At the N12 level, La3NOS2 (#12) (remark: doubtful: it includes the strain energy of another functional's geometry) shows an E_f of -2.3 eV/atom. According to SevenNet-l3i5 (machine-learned potential), Nb2V2CN3 (P3m1) has an E_f of -0.8 eV/atom. At the HSE06 level, FeNb2S6 (#12) (remark: doubtful: it includes the strain energy of another functional's geometry) shows an E_f of -0.9 eV/atom. At the LDA level, Tl2SnF2Cl4 (#12) (remark: doubtful: it includes the strain energy of another functional's geometry) shows an E_f of -1.7 eV/atom. At the AM05 level, FePtCu (#44) (remark: doubtful: it includes the strain energy of another functional's geometry) shows an E_f of -0.1 eV/atom. At the PBEsol level, ZnPb3S4 (Pm-3m) shows an E_f of -0.4 eV/atom. According to MACE-MPA-0 (machine-learned potential), ilmenite-type calcium stannate has an E_f of -2.4 eV/atom. According to r²SCAN, Mg2TiAu3 (#123) has an E_f of -0.5 eV/atom.